Calculated properties

r2SCAN gives TiPtIn (P-62m) a net moment of 0.16 μB per atom.
HISS gives InZnVF6 (11-20) (P312) (slab thickness = 10.7 Å) a net moment of 0.22 μB per atom.
LDA gives TaMnPt2 (I4/mmm) a net moment of 0.62 μB per atom.
LDA gives a thin film exposing the (110) face of CoPt5 (t_film ≈ 8 Å, surface ∥ parent {100}_cubic) a net moment of 0.45 μB per atom.
PBEsol gives HfV (Pm-3m) a net moment of 0.97 μB per atom.
r2SCAN gives CdCo2F6 (10-10) (P-31m) (slab thickness = 9.0 Å) a net moment of 0.67 μB per atom.
r²SCAN+rVV10 predicts that MnFe2Pt8 (001) (C2/m) (slab thickness = 11.8 Å) has a net moment of 1.22 μB per atom.
PBEsol gives UAuSn (11-20) (P63/mmc) (slab thickness = 10.0 Å) a net moment of 0.99 μB per atom.
PBEsol+U gives RbKMn2F6 (I-42m) (remark: not the ground state) a net moment of 1.00 μB per atom.
PBEsol predicts that V2TiO5 (Cmcm) has a net moment of 0.50 μB per atom.
HSE12s gives PtFe5 (P-1) (remark: doubtful: the cell isn't fully relaxed) a net moment of 2.77 μB per atom.
mBEEF predicts that YMnFeSi2 (100) (I-4m2) (slab thickness = 7.7 Å) has a net moment of 0.94 μB per atom.
vdW-DF-cx+U+SOC predicts that EuIrPt (Imma) has a net moment of 2.28 μB per atom.
r2SCAN predicts that nickel(II) metavanadate (C2/c) has a net moment of 0.22 μB per atom.
BEEF-vdW predicts that Zr6FeCo5 (010) (Cmmm) (slab thickness = 13.3 Å) has a net moment of 0.21 μB per atom.
HSE03 gives a thin film exposing the (111) face of CoPt3 (about 11 Å thick, with iron in place of the outermost cobalt) a net moment of 0.94 μB per atom.